- freestanding (011)-oriented ZrO2 thin film 6 cation layers thick, cut from the ferroelectric orthorhombic Pca2_1 phase, Ps along c, 1 × (F⁻ adsorbed on the + face, F replacing O on the − face) per cell of area 38 Å²: HSE06 on r²SCAN+rVV10 geometries (remark: not checked against measurements; the k-mesh can miss a band edge) E_vac − E_CBM(bulk) at the positive polar face 3.80 eV, electron affinity from the bulk CBM at the negative polar surface 1.79 eV
- antipolar o-HfO2 (211) film (Pbca, freestanding, 5 cation layers thick), orientation referred to a 10.0 Å × 5.2 Å × 5.0 Å cell, in-plane strain εxx = εyy = +1.5%, uncovered faces: r²SCAN+rVV10 (remark: not checked against measurements; the k-mesh can miss a band edge) average bulk-based EA of the two surfaces 2.66 eV
- antipolar o-Hf0.5Zr0.5O2 (211) film (Pbca, freestanding, 5 cation layers thick), 4 H2O adsorbed on each side of the slab per 90 Å² cell, Hf and Zr on alternating planes, indexed to a 10.0 × 5.2 × 5.1 Å bulk cell: r²SCAN+rVV10 (remark: not checked against measurements; sensitive to the arrangement of H; the k-mesh can miss a band edge) electron affinity from the bulk band edge for the surface with the higher vacuum level 2.32 eV, depth of the bulk conduction band minimum below vacuum on the lower-vacuum-level side 1.95 eV